hexagonal hafnium diboride, uniaxial strain ε = -0.8% along [0001] by DFT (PBEsol) → density of states within about 0.2 eV of the Fermi level 0.102 states/eV per atom, Drude plasma energy (mean over directions) 4.697 eV, Drude plasma energy (in the basal plane) 4.811 eV, Drude plasma energy (along c) 4.461 eV, resistivity times mean free path, ρλ (mean over directions) 22.05 10⁻¹⁶ Ω m², resistivity times mean free path, ρλ (in the basal plane) 20.91 10⁻¹⁶ Ω m²
beta′-CdAg by DFT (PBEsol) → density of states within about 0.2 eV of the Fermi level 0.250 states/eV per atom, Drude plasma energy (mean over directions) 9.231 eV, resistivity times mean free path, ρλ (mean over directions) 8.882 10⁻¹⁶ Ω m²
NbZr3N4 (P-6m2) by DFT (PBEsol) → density of states within about 0.2 eV of the Fermi level 0.380 states/eV per atom
TiTa2Ru3 (P4/mmm) by DFT (LDA) → density of states within about 0.2 eV of the Fermi level 0.924 states/eV per atom
AgMo3 (Pm-3m), at the lattice parameters of AgAl3 by DFT (PBE) → density of states within about 0.2 eV of the Fermi level 0.653 states/eV per atom, mean Fermi velocity 5.922 10⁵ m/s
Pd2AuInSn (P3m1) by DFT (PBE) → density of states within about 0.2 eV of the Fermi level 0.404 states/eV per atom
L10 titanium monoaluminide, P = 6 GPa by DFT (r2SCAN) → density of states within about 0.2 eV of the Fermi level 0.775 states/eV per atom, mean Fermi velocity 4.175 10⁵ m/s, Drude plasma energy (mean over directions) 5.141 eV, Drude plasma energy (in the basal plane) 5.326 eV, Drude plasma energy (along c) 4.748 eV, resistivity times mean free path, ρλ (mean over directions) 8.834 10⁻¹⁶ Ω m²
CaLi (Pm-3m) by DFT (r2SCAN) → density of states within about 0.2 eV of the Fermi level 0.830 states/eV per atom, mean Fermi velocity 6.152 10⁵ m/s, shear modulus (Hill average) 8.52 GPa, Young's modulus (Hill average) 21.83 GPa, elastic constant C11 24.16 GPa, elastic constant C12 12.85 GPa
WNb (Pm-3m), at the lattice parameters of WMo by DFT (r2SCAN) → density of states within about 0.2 eV of the Fermi level 0.513 states/eV per atom, mean Fermi velocity 9.183 10⁵ m/s, Drude plasma energy (mean over directions) 8.853 eV, resistivity times mean free path, ρλ (mean over directions) 6.404 10⁻¹⁶ Ω m²
CdSnSeTe (P3m1), on the lattice of CdZnSeTe by DFT (PBEsol) → density of states within about 0.2 eV of the Fermi level 0.208 states/eV per atom, mean Fermi velocity 5.454 10⁵ m/s
MoPdSi2 (P4/mmm) by DFT (LDA) → density of states within about 0.2 eV of the Fermi level 0.552 states/eV per atom, mean Fermi velocity 3.936 10⁵ m/s
L12 Ag3Au by DFT (LDA) → density of states within about 0.2 eV of the Fermi level 0.258 states/eV per atom, mean Fermi velocity 10.78 10⁵ m/s
A15 V3Sb by DFT (r2SCAN) (remark: doubtful) → density of states within about 0.2 eV of the Fermi level 0.468 states/eV per atom
RbBi2 (Fd-3m) by SCAN (remark: doubtful) → density of states within about 0.2 eV of the Fermi level 0.286 states/eV per atom
Pt2Ga3 (P-3m1) by DFT (PBEsol) → density of states within about 0.2 eV of the Fermi level 0.227 states/eV per atom, shear modulus (Hill average) 44.85 GPa, Young's modulus (Hill average) 122.6 GPa, elastic constant C11 199.8 GPa, elastic constant C12 118.2 GPa, elastic constant C13 128.3 GPa
Nb2IrCu (Pmm2), at the lattice parameters of Mo2IrCu by RPBE → density of states within about 0.2 eV of the Fermi level 0.753 states/eV per atom, mean Fermi velocity 3.742 10⁵ m/s
LaRu2P2 (I4/mmm) by LDA (VWN) → density of states within about 0.2 eV of the Fermi level 0.503 states/eV per atom
NaAlGe (P4/nmm) by DFT (PBEsol) → density of states within about 0.2 eV of the Fermi level 0.149 states/eV per atom, Drude plasma energy (mean over directions) 1.895 eV, Drude plasma energy (in the basal plane) 2.301 eV, Drude plasma energy (along c) 0.431 eV, resistivity times mean free path, ρλ (mean over directions) 66.23 10⁻¹⁶ Ω m², resistivity times mean free path, ρλ (in the basal plane) 46.31 10⁻¹⁶ Ω m²
fluorite-type vanadium dihydride by DFT (PBEsol) → density of states within about 0.2 eV of the Fermi level 0.453 states/eV per atom, mean Fermi velocity 3.554 10⁵ m/s, Drude plasma energy (mean over directions) 5.161 eV, resistivity times mean free path, ρλ (mean over directions) 7.080 10⁻¹⁶ Ω m²
L21 ScCu2In by DFT (PBEsol) → density of states within about 0.2 eV of the Fermi level 0.362 states/eV per atom, mean Fermi velocity 6.084 10⁵ m/s, shear modulus (Hill average) 51.47 GPa, Young's modulus (Hill average) 133.8 GPa, elastic constant C11 146.9 GPa, elastic constant C12 93.55 GPa
TiTaB2 (P4/mmm), at the lattice parameters of TiTaC2 by DFT (PBE) → density of states within about 0.2 eV of the Fermi level 0.298 states/eV per atom, mean Fermi velocity 7.635 10⁵ m/s
hcp Zn (P63/mmc), at 12 GPa by DFT (r2SCAN) → density of states within about 0.2 eV of the Fermi level 0.174 states/eV per atom
LaRu2Si2 (I4/mmm) by DFT (PBEsol) → density of states within about 0.2 eV of the Fermi level 0.436 states/eV per atom, Drude plasma energy (mean over directions) 4.310 eV, Drude plasma energy (in the basal plane) 3.422 eV, Drude plasma energy (along c) 5.683 eV, resistivity times mean free path, ρλ (mean over directions) 15.40 10⁻¹⁶ Ω m², resistivity times mean free path, ρλ (in the basal plane) 23.72 10⁻¹⁶ Ω m²
RuNiSi2 (P4/mmm) by SCAN → density of states within about 0.2 eV of the Fermi level 0.283 states/eV per atom, mean Fermi velocity 5.345 10⁵ m/s